First-principles data

At the r2SCAN+D3(BJ) level, BiSbSeTe₂ in R3m shows an average volume per atom of 31.9 A^3/atom.